First-principles data

SnZn2GeN4 in I-4, #82 was studied in the study of doping limits (r²SCAN, against HSE06's band edges), where its n-type doping limit below the conduction-band bottom equals -0.44 eV, its p-type doping limit above the valence-band top equals 0.90 eV and its lower doping limit equals -0.44 eV.
Mg2Al2Te2Se3 in P-3m1 was studied in the study of doping limits (r²SCAN+rVV10, against HSE06's band edges), where its n-type doping limit below the conduction-band bottom equals 0.487 eV and its p-type doping limit above the valence-band top equals 0.99 eV.
digallium triselenide (Ga2Se3) in C2/c, #15 was studied in the study of doping limits (r²SCAN, against HSE06's band edges), where its n-type doping limit below the conduction-band bottom equals 0.57 eV and its p-type doping limit above the valence-band top equals -0.14 eV.
VMgCuO4 in Cmcm, #63 was studied in the study of doping limits (r²SCAN, against HSE06's band edges), where its n-type doping limit below the conduction-band bottom equals 1.43 eV and its p-type doping limit above the valence-band top equals 0.17 eV.